First-principles data

Q: What does r2SCAN-D4/SMD//B3LYP-D4 with no outer waters give for the aqueous conversion of [Mn(C2H4NO2)(OH)(H2O)3] (distorted octahedral, sextet, ligand bound by 1 amine N and 1 carboxyl O) to [Mn(C2H4NO2)(OH)(H2O)2] (trigonal bipyramidal, sextet, ligand bound by 1 amine N and 1 carboxyl O) (balanced by liquid water; ligand, in any protonation state: glycinate) (remark: not checked against measurements)?
A: The standard ΔG at 25 °C is -2.9 kJ/mol.